Calculated properties

α-cristobalite SiO₂(101) with a single-silanol surface concentration of 4.9 × 10¹⁴ cm⁻², reaction Ga-O-H* + Zr(NMe2)4 → Ga-O-Zr(NMe2)3* + HNMe2 (next cycle's ligand exchange; following O-H* + GaMe3 → O-GaMe2* + CH4 and then O-GaMe2* + H2O → O-GaMe(OH)* + CH4 and then O-GaMe(OH)* + H2O → O-Ga(OH)2* + CH4; the grafted Ga is bonded to one O and one OH of the surface), 1.63 nm² cell
functional: HSE06-D3(BJ)//r2SCAN+rVV10
remark: the starting surface has a lower form
calculated HOMO–LUMO gap of the thin slab before reaction (including surface states): 7.13 eV
pre-reaction HOMO level of the slab relative to E_vac: -8.66 eV
slab LUMO energy relative to vacuum before the reaction step: -1.53 eV

(OH + H)/Ge(100)-(2×1) (one pair on each dimer, every OH on the same side of the row), etch step (*Ge)2(*GeH)Ge(OH) + HCl(g) → (*Ge)(*GeH)GeCl(OH) + *GeH (HCl breaking the Ge-Ge back bond), at the Ge that starts bonded to O at 1.80, Ge at 2.44, Ge at 2.45 and Ge at 2.52 Å, whose 2.45 Å bond breaks, 1.28 nm² cell
functional: HSE06-D3(BJ)//r2SCAN+rVV10
remark: its k-points omit Γ, so the gap may be too wide
calculated HOMO–LUMO gap of the thin slab before the step, including surface states: 1.77 eV
E_HOMO (slab, before reaction, vs. vacuum): -5.32 eV
lowest unoccupied level of the slab relative to the vacuum level before reaction: -3.55 eV
calculated band gap of the thin slab with adsorbed products, including surface states: 1.77 eV

β-Si₃N₄(0001) functionalized with 6.0 NH₂ and 6.0 NH per square nanometer, reaction N-H* + AlMeCl2 → N-AlCl2* + CH4 (first ligand exchange), 1.50 nm² cell
functional: HSE06-D3(BJ)//r2SCAN+rVV10
calculated HOMO–LUMO gap of the thin slab before reaction (including surface states): 4.14 eV
pre-reaction HOMO level of the slab relative to E_vac: -4.86 eV
slab LUMO energy relative to vacuum before the reaction step: -0.72 eV
calculated transition-state bandgap of the thin slab with surface states included: 4.50 eV
calculated thin-slab E_g including surface states after reaction and desorption of any gaseous byproduct: 4.05 eV
highest occupied orbital energy E_HOMO of the reacted slab (vacuum level at zero, any gaseous product desorbed): -5.41 eV

H-terminated Si(100)-(2×1) (one H per dimer atom), etch step I2(g) → I (held as an anion, near the surface but with no covalent bond to it) + I (on a further Si), with the surface's Si-Si parted, and Si-H formed (the first reaction of I2 near the Si-Si back bond of (*Si)SiI3; once the site has reacted with 2 HI), 1.18 nm² cell
functional: HSE06-D3(BJ)//r2SCAN+rVV10
remark: its k-points omit Γ, so the gap may be too wide
calculated HOMO–LUMO gap of the thin slab before the step, including surface states: 2.22 eV
E_HOMO (slab, before reaction, vs. vacuum): -5.77 eV
lowest unoccupied level of the slab relative to the vacuum level before reaction: -3.55 eV
calculated band gap of the thin slab with adsorbed products, including surface states: 1.51 eV